First-principles data

formula	system	functional	remark	result
the reaction IrCl(CO)3* + Zn(C2H5)* → Zn(C2H5)Cl* + Ir(CO)3* on Ir(111)	-	harmonic transition-state theory on r2SCAN+rVV10//rev-vdW-DF2	the same calculation in rev-vdW-DF2 missed its lab check on barriers; no saddle, and the path may rise further	log10 of the forward rate constant in s⁻¹ (200 °C, per site at unit coverages) 11.4; log10 of the forward rate constant in s⁻¹ (300 °C, per site at unit coverages) 11.7; log10 of the forward rate constant in s⁻¹ (400 °C, per site at unit coverages) 11.9
reaction SiCl2N(C(CH3)(NCH3))(CH3)* → Me-amd* + SiCl2* on Ni/Si-terminated NiSi(010) (axes b < a < c)	Me-amd: N,N'-dimethylacetamidinate	harmonic transition-state theory on rev-vdW-DF2	this method missed its lab check on barriers	log10 of the forward rate constant in s⁻¹ (200 °C) 9.2; log10 of the forward rate constant in s⁻¹ (300 °C) 9.9; log10 of the forward rate constant in s⁻¹ (400 °C) 10.5; log10 of the backward rate constant in s⁻¹ (300 °C, per site at unit coverages) 3.9
dissociation of adsorbed CH₃C(CH)(CH₃)NH₂ into adsorbed CH₃C(C)(CH₃)NH₂ and H on Ni(111)	-	harmonic transition-state theory on rev-vdW-DF2	this method missed its lab check on barriers	log10 of the forward rate constant in s⁻¹ (200 °C) 10.0; log10 of the forward rate constant in s⁻¹ (300 °C) 10.6; log10 of the forward rate constant in s⁻¹ (400 °C) 11.0; log10 of the backward rate constant in s⁻¹ (300 °C, per site at unit coverages) 7.8
reaction Pt(acac)* → Pt(CH3C(O)CHC(CH2)O)* + H* on Pt(111)	acac: acetylacetonate	harmonic transition-state theory on rev-vdW-DF2	this method missed its lab check on barriers	log10 of the forward rate constant in s⁻¹ (200 °C) 4.6; log10 of the forward rate constant in s⁻¹ (300 °C) 5.8; log10 of the forward rate constant in s⁻¹ (400 °C) 6.6; log10 of the backward rate constant in s⁻¹ (300 °C, per site at unit coverages) 4.2
elementary step COH* → OH* + C* on C54-TiSi₂(131) with Si/Ti termination (indexed with a < b < c)	-	harmonic transition-state theory on optB88-vdW//rev-vdW-DF2	the same calculation in rev-vdW-DF2 missed its lab check on barriers; the surface itself rearranges	log10 of the forward rate constant in s⁻¹ (200 °C) 11.2; log10 of the forward rate constant in s⁻¹ (300 °C) 11.6; log10 of the forward rate constant in s⁻¹ (400 °C) 11.9; log10 of the backward rate constant in s⁻¹ (300 °C, per site at unit coverages) -3.1
breakdown of CHCHCCO already adsorbed on copper (111) into C₂H₂* and CCO*	-	harmonic transition-state theory on RPBE//rev-vdW-DF2	-	log10 of the forward rate constant in s⁻¹ (200 °C) -0.3; log10 of the forward rate constant in s⁻¹ (300 °C) 2.0; log10 of the forward rate constant in s⁻¹ (400 °C) 3.6; log10 of the backward rate constant in s⁻¹ (300 °C, per site at unit coverages) 3.3
the reaction CH3NCH* → CH3N* + CH* on Al-terminated Al3Ta(110)	-	harmonic transition-state theory on RPBE//rev-vdW-DF2	-	log10 of the forward rate constant in s⁻¹ (200 °C) 0.3; log10 of the forward rate constant in s⁻¹ (300 °C) 2.5; log10 of the forward rate constant in s⁻¹ (400 °C) 4.0; log10 of the backward rate constant in s⁻¹ (300 °C, per site at unit coverages) 0.7
reaction Si2* → 2 Si* on Co/Si-terminated CoSi(100)	-	harmonic transition-state theory on r2SCAN+rVV10//rev-vdW-DF2	the same calculation in rev-vdW-DF2 missed its lab check on barriers; the saddle has no imaginary mode on a rigid slab; the slab's lower magnetic state isn't used	log10 of the forward rate constant in s⁻¹ (200 °C) 9.0; log10 of the forward rate constant in s⁻¹ (300 °C) 9.7; log10 of the forward rate constant in s⁻¹ (400 °C) 10.1; log10 of the backward rate constant in s⁻¹ (300 °C, per site at unit coverages) 12.4
PtSi(011) surface reaction cyclo[C(CH₂)CCHCHCH]* → cyclo[C(CH)CCHCHCH]* + H* (silicon termination, unit cell with b < a < c)	-	harmonic transition-state theory on r2SCAN+rVV10//rev-vdW-DF2	the same calculation in rev-vdW-DF2 missed its lab check on barriers	log10 of the forward rate constant in s⁻¹ (200 °C) -0.1; log10 of the forward rate constant in s⁻¹ (300 °C) 2.2; log10 of the forward rate constant in s⁻¹ (400 °C) 3.9; log10 of the backward rate constant in s⁻¹ (300 °C, per site at unit coverages) -0.7
the reaction PF* → F* + P* on Si-terminated NiSi2(111)	-	harmonic transition-state theory on optB88-vdW//rev-vdW-DF2	the same calculation in rev-vdW-DF2 missed its lab check on barriers	log10 of the forward rate constant in s⁻¹ (200 °C) 8.8; log10 of the forward rate constant in s⁻¹ (300 °C) 9.5; log10 of the forward rate constant in s⁻¹ (400 °C) 10.0; log10 of the backward rate constant in s⁻¹ (300 °C, per site at unit coverages) -6.7
dissociation of adsorbed (CH₃)₃CN into adsorbed CH₃C(CH₂)(CH₃)N and H on W(110)	-	harmonic transition-state theory on rev-vdW-DF2	this method missed its lab check on barriers	log10 of the forward rate constant in s⁻¹ (200 °C) 5.2; log10 of the forward rate constant in s⁻¹ (300 °C) 6.5; log10 of the forward rate constant in s⁻¹ (400 °C) 7.4; log10 of the backward rate constant in s⁻¹ (300 °C, per site at unit coverages) 3.3
Langmuir–Hinshelwood step Al(CH₃)₃* + MoO₂Cl₂* → Al(CH₃)₃Cl* + MoO₂Cl* on Mo(110)	-	harmonic transition-state theory on rev-vdW-DF2	this method missed its lab check on barriers; only an estimate, as no saddle converged	log10 of the forward rate constant in s⁻¹ (200 °C, per site at unit coverages) 3.5; log10 of the forward rate constant in s⁻¹ (300 °C, per site at unit coverages) 5.2; log10 of the forward rate constant in s⁻¹ (400 °C, per site at unit coverages) 6.4
the reaction Ru(EtCp)(dmpd)* → Ru(EtCp)* + dmpd* on Ru(0001) precovered with 5.0 O per nm²	1.59 nm² cell, dmpd: 2,4-dimethylpentadienyl	harmonic transition-state theory on RPBE//rev-vdW-DF2	the barrier may be too high, as the path starts above the reactants' lowest state; the path may rise further; only an estimate, as no saddle converged; may be too fast, as any rise to the separated fragments isn't counted; the reactant is unbound in this method, so this means little	log10 of the forward rate constant in s⁻¹ (200 °C) -16.4; log10 of the forward rate constant in s⁻¹ (300 °C) -11.4; log10 of the forward rate constant in s⁻¹ (400 °C) -8.0
dissociation of adsorbed CH₂CC into adsorbed CHCC and an adsorbed H atom on Si-terminated IrSi(011) (axes b < a < c)	-	harmonic transition-state theory on optB88-vdW//rev-vdW-DF2	the same calculation in rev-vdW-DF2 missed its lab check on barriers	log10 of the forward rate constant in s⁻¹ (200 °C) 1.7; log10 of the forward rate constant in s⁻¹ (300 °C) 3.7; log10 of the forward rate constant in s⁻¹ (400 °C) 5.1; log10 of the backward rate constant in s⁻¹ (300 °C, per site at unit coverages) 7.6
reaction SiBr4* → SiBr3* + Br* on Si-terminated ZrSi2(021) (axes c < a < b)	-	harmonic transition-state theory on r2SCAN+rVV10//rev-vdW-DF2	the same calculation in rev-vdW-DF2 missed its lab check on barriers	log10 of the forward rate constant in s⁻¹ (200 °C) 10.2; log10 of the forward rate constant in s⁻¹ (300 °C) 10.7; log10 of the forward rate constant in s⁻¹ (400 °C) 11.0; log10 of the backward rate constant in s⁻¹ (300 °C, per site at unit coverages) -7.2; log10 of the reaction probability per collision from the gas (300 °C) -1.9
splitting of adsorbed RhF into rhodium and fluorine adatoms on the (111) face of rhodium already covered with 15.9 silicon atoms per square nanometer	surface cell area 1.01 nm²	harmonic transition-state theory on rev-vdW-DF2	this method missed its lab check on clean surfaces' barriers	log10 of the forward rate constant in s⁻¹ (200 °C) 10.0; log10 of the forward rate constant in s⁻¹ (300 °C) 10.4; log10 of the forward rate constant in s⁻¹ (400 °C) 10.7; log10 of the backward rate constant in s⁻¹ (300 °C, per site at unit coverages) 5.4
reaction C2* → 2 C* on Si-terminated hexagonal MoSi2(10-11)	-	harmonic transition-state theory on r2SCAN+rVV10//rev-vdW-DF2	the same calculation in rev-vdW-DF2 missed its lab check on barriers; the surface itself rearranges; a lower path, on which other bonds change too, may exist	log10 of the forward rate constant in s⁻¹ (200 °C) -9.9; log10 of the forward rate constant in s⁻¹ (300 °C) -5.8; log10 of the forward rate constant in s⁻¹ (400 °C) -2.9; log10 of the backward rate constant in s⁻¹ (300 °C, per site at unit coverages) -12.7
Ta(NH)Br*-to-Ta(HBr)N* step on an ε-TaN(10-11) slab terminated by N atoms	-	harmonic transition-state theory on r2SCAN+rVV10//rev-vdW-DF2	the same calculation in rev-vdW-DF2 missed its lab check on barriers	log10 of the forward rate constant in s⁻¹ (200 °C) -17.4; log10 of the forward rate constant in s⁻¹ (300 °C) -12.0; log10 of the forward rate constant in s⁻¹ (400 °C) -8.2; log10 of the backward rate constant in s⁻¹ (300 °C) 8.6
CH₂CH* → CH₂* + CH* on Al/Co-terminated CoAl(110)	-	harmonic transition-state theory on rev-vdW-DF2	this method missed its lab check on barriers	log10 of the forward rate constant in s⁻¹ (200 °C) 0.7; log10 of the forward rate constant in s⁻¹ (300 °C) 2.9; log10 of the forward rate constant in s⁻¹ (400 °C) 4.5; log10 of the backward rate constant in s⁻¹ (300 °C, per site at unit coverages) 2.6
the reaction AlCl2F* → AlCl2* + F* on Al/Ir-terminated IrAl(110)	-	harmonic transition-state theory on optB88-vdW//rev-vdW-DF2	the same calculation in rev-vdW-DF2 missed its lab check on barriers; the saddle is mainly another motion than the bond's breaking	log10 of the forward rate constant in s⁻¹ (200 °C) 1.5; log10 of the forward rate constant in s⁻¹ (300 °C) 3.5; log10 of the forward rate constant in s⁻¹ (400 °C) 5.0; log10 of the backward rate constant in s⁻¹ (300 °C, per site at unit coverages) 8.6; log10 of the reaction probability per collision from the gas (300 °C) 0.0
the reaction SiICH3* → CH3* + SiI* on Si-terminated tetragonal WSi2(112)	-	harmonic transition-state theory on optB88-vdW//rev-vdW-DF2	the same calculation in rev-vdW-DF2 missed its lab check on barriers; the surface itself rearranges; a much lower path may exist	log10 of the forward rate constant in s⁻¹ (200 °C) -1.5; log10 of the forward rate constant in s⁻¹ (300 °C) 1.0; log10 of the forward rate constant in s⁻¹ (400 °C) 2.7; log10 of the backward rate constant in s⁻¹ (300 °C, per site at unit coverages) -0.7
surface step Al(CH₃)₂Cl₂* + ScCl₂* → Al(CH₃)Cl₂* + Sc(CH₃)Cl₂* on the Al/Sc-terminated (111) face of Al₃Sc	-	harmonic transition-state theory on r2SCAN+rVV10//rev-vdW-DF2	the same calculation in rev-vdW-DF2 missed its lab check on barriers; the saddle is only one stage's, and another may be higher; DFT didn't follow the whole path	log10 of the forward rate constant in s⁻¹ (200 °C, per site at unit coverages) 3.4; log10 of the forward rate constant in s⁻¹ (300 °C, per site at unit coverages) 5.1; log10 of the forward rate constant in s⁻¹ (400 °C, per site at unit coverages) 6.3; log10 of the backward rate constant in s⁻¹ (300 °C, per site at unit coverages) 1.5
the reaction MoO(NH)Cl* → MoO(HCl)N* on Mo/N-terminated β-Mo2N(001)	-	harmonic transition-state theory on RPBE//rev-vdW-DF2	-	log10 of the forward rate constant in s⁻¹ (200 °C) -11.4; log10 of the forward rate constant in s⁻¹ (300 °C) -6.9; log10 of the forward rate constant in s⁻¹ (400 °C) -3.8; log10 of the backward rate constant in s⁻¹ (300 °C) 8.9
reaction iPr-amd* → CH3CH(CH2)NC(CH3)NCH(CH3)CH3* + H* on Co(0001)	iPr-amd: N,N'-diisopropylacetamidinate	harmonic transition-state theory on optB88-vdW//rev-vdW-DF2	the same calculation in rev-vdW-DF2 missed its lab check on barriers	log10 of the forward rate constant in s⁻¹ (200 °C) 3.7; log10 of the forward rate constant in s⁻¹ (300 °C) 5.1; log10 of the forward rate constant in s⁻¹ (400 °C) 6.2; log10 of the backward rate constant in s⁻¹ (300 °C, per site at unit coverages) 5.0
surface reaction B2* → 2 B* over the Al-terminated (100) plane of RuAl	-	harmonic transition-state theory on optB88-vdW//rev-vdW-DF2	the same calculation in rev-vdW-DF2 missed its lab check on barriers; the saddle has no imaginary mode on a rigid slab	log10 of the forward rate constant in s⁻¹ (200 °C) -0.6; log10 of the forward rate constant in s⁻¹ (300 °C) 1.9; log10 of the forward rate constant in s⁻¹ (400 °C) 3.6
elementary step acac* → CH₃C(O)CC(CH₃)O* + H* on NiAl(110) terminated by both Al and Ni	acac: acetylacetonate	harmonic transition-state theory on optB88-vdW//rev-vdW-DF2	the same calculation in rev-vdW-DF2 missed its lab check on barriers	log10 of the forward rate constant in s⁻¹ (200 °C) 5.4; log10 of the forward rate constant in s⁻¹ (300 °C) 6.6; log10 of the forward rate constant in s⁻¹ (400 °C) 7.4; log10 of the backward rate constant in s⁻¹ (300 °C, per site at unit coverages) 7.1
Al(CH₃CH(CH₂)CH₃)Cl₂* → AlCl₂* + CH₃CH(CH₂)CH₃* on the Al-terminated Al₃Ti(110) surface	-	harmonic transition-state theory on RPBE//rev-vdW-DF2	the saddle has no imaginary mode on a rigid slab	log10 of the forward rate constant in s⁻¹ (200 °C) 6.9; log10 of the forward rate constant in s⁻¹ (300 °C) 7.8; log10 of the forward rate constant in s⁻¹ (400 °C) 8.5; log10 of the backward rate constant in s⁻¹ (300 °C, per site at unit coverages) 8.5; log10 of the reaction probability per collision from the gas (300 °C) -3.9
the reaction CH3NCH* → CH3N* + CH* on Al/Rh-terminated RhAl(110)	-	harmonic transition-state theory on optB88-vdW//rev-vdW-DF2	the same calculation in rev-vdW-DF2 missed its lab check on barriers	log10 of the forward rate constant in s⁻¹ (200 °C) -1.9; log10 of the forward rate constant in s⁻¹ (300 °C) 0.8; log10 of the forward rate constant in s⁻¹ (400 °C) 2.6; log10 of the backward rate constant in s⁻¹ (300 °C, per site at unit coverages) 3.0
the reaction PF3* → PF2* + F* on Si-terminated CoSi2(111)	-	harmonic transition-state theory on RPBE//rev-vdW-DF2	-	log10 of the forward rate constant in s⁻¹ (200 °C) 1.9; log10 of the forward rate constant in s⁻¹ (300 °C) 3.8; log10 of the forward rate constant in s⁻¹ (400 °C) 5.1; log10 of the backward rate constant in s⁻¹ (300 °C, per site at unit coverages) 4.0; log10 of the reaction probability per collision from the gas (300 °C) -8.2
reaction Al(N(CH3)2)3* → Al(N(CH3)2)2* + N(CH3)2* on Al-terminated γ-TiAl(110)	-	harmonic transition-state theory on optB88-vdW//rev-vdW-DF2	the same calculation in rev-vdW-DF2 missed its lab check on barriers	log10 of the forward rate constant in s⁻¹ (200 °C) 5.8; log10 of the forward rate constant in s⁻¹ (300 °C) 6.9; log10 of the forward rate constant in s⁻¹ (400 °C) 7.8; log10 of the backward rate constant in s⁻¹ (300 °C, per site at unit coverages) 4.1; log10 of the reaction probability per collision from the gas (300 °C) 0.0
the reaction Al(N(CH3)2)2(Cp)* → Al(N(CH3)2)2* + (Cp)* on Al-terminated θ-CuAl2(001)	-	harmonic transition-state theory on rev-vdW-DF2	this method missed its lab check on barriers	log10 of the forward rate constant in s⁻¹ (200 °C) 6.0; log10 of the forward rate constant in s⁻¹ (300 °C) 7.2; log10 of the forward rate constant in s⁻¹ (400 °C) 8.0; log10 of the backward rate constant in s⁻¹ (300 °C, per site at unit coverages) 5.0; log10 of the reaction probability per collision from the gas (300 °C) 0.0
the reaction SiF3I* → SiF3* + I* on Si-terminated TaSi2(10-12)	-	harmonic transition-state theory on rev-vdW-DF2	this method missed its lab check on barriers	log10 of the forward rate constant in s⁻¹ (200 °C) 10.1; log10 of the forward rate constant in s⁻¹ (300 °C) 10.5; log10 of the forward rate constant in s⁻¹ (400 °C) 10.8; log10 of the reaction probability per collision from the gas (300 °C) -3.1